DFT results

formula  space group  system  method  remark  specific surface energy [J/m2]
(001) monoclinic AlGaIn₂Se₆ surface  C2/c, no. 15  7.9 Å thick film  HSE  -  0.35
(100) tetragonal AlBaGaTe₄ surface  P4/nbm, no. 125  8.4 Å thick film  r2SCAN+D4  doubtful: it includes the strain energy of another functional's geometry  0.30
(100) orthorhombic HKSn surface  Ama2, no. 40  7.0 Å thick film  DFT-LDA  doubtful: it includes the strain energy of another functional's geometry  0.27
Ba4Ag2N  P21/m  (010) surface, 7.7 Å film  HSE  doubtful: it includes the strain energy of another functional's geometry  0.20
(100) monoclinic GaPSbSr₂ surface  P2₁/m, no. 11  20.9 Å thick film  GGA-PBEsol  -  0.35
CaIn2  P63/mmc  (11-20) surface, 7.3 Å film  PET-MAD-S 1.6 (machine-learned potential)  doubtful: the cells may differ in a second way, such as a distortion that only some of them made, so their differences needn't come from the stated change  0.81
PdPt2NiGe2  P3m1  (11-20) surface, 4.0 Å film  MACE-MPA-0 (machine-learned potential)  -  1.21
(110) cubic GePtSn surface  F-43m, no. 216  6.6 Å thick film  HSE  doubtful: it includes the strain energy of another functional's geometry  0.78
(10-10) hexagonal AlGdPd surface  P-62m, no. 189  18.5 Å thick film  HSE  doubtful: it includes the strain energy of another functional's geometry  1.33
(010) monoclinic Ga₂In₃P₄Sb surface  Cm, no. 8  4.1 Å thick film  HSE  -  0.51
(001) cubic CuMn₄S₈ surface  F-43m, no. 216  4.6 Å thick film  PET-OMat-S (machine-learned potential)  not the ground state  0.37
(110) cubic ordered SrMg₀.₅Zn₀.₅ surface  Fm-3m, no. 225  11.2 Å thick film  GGA-PBEsol  -  0.55
(110) cubic AlIrMgTi surface  F-43m, no. 216  4.4 Å thick film  PET-OMAD-S (machine-learned potential)  -  1.48
(010) monoclinic Au₂Mg₃Zn₄ surface  C2/m, no. 12  6.4 Å thick film  HSE  doubtful: it includes the strain energy of another functional's geometry  0.95
(110) tetragonal AlIr₂W surface  P4/mmm, no. 123  10.0 Å thick film  r2SCAN+SOC  doubtful: it includes the strain energy of another functional's geometry  3.05
(100) tetragonal HfNi₈ surface  I4/mmm, no. 139  7.6 Å thick film  MS1  doubtful: it includes the strain energy of another functional's geometry  2.35
(001) tetragonal La₄OZn₂ surface  I4/mmm, no. 139  7.3 Å thick film  DFT-LDA  doubtful: it includes the strain energy of another functional's geometry  0.74
(11-20) trigonal C₄HfSi₂Ta surface  P3m1, no. 156  6.5 Å thick film  rMS-RPBEl  doubtful: it includes the strain energy of another functional's geometry  1.61
(110) tetragonal PdPt₄Ru surface  P4/mmm, no. 123  7.7 Å thick film  r2SCAN+D3(BJ)  -  2.73
(100) tetragonal CdSn₄Te₅ surface  I4/mmm, no. 139  8.8 Å thick film  PET-OMat-S (machine-learned potential)  -  0.13
Ru3Rh  Imm2  (100) surface, 4.0 Å film  HSE  doubtful: it includes the strain energy of another functional's geometry  3.18
(010) monoclinic F₆SrTe surface  C2/m, no. 12  9.5 Å thick film  DFT-LDA  doubtful: it includes the strain energy of another functional's geometry  0.66
(11-20) rhombohedral INa₂O₆Sc surface  R-3, no. 148  11.0 Å thick film  DFT-LDA  doubtful: it includes the strain energy of another functional's geometry  1.54
(100) tetragonal MgSrZn surface  P4/nmm, no. 129  9.0 Å thick film  N12  doubtful: it includes the strain energy of another functional's geometry  0.72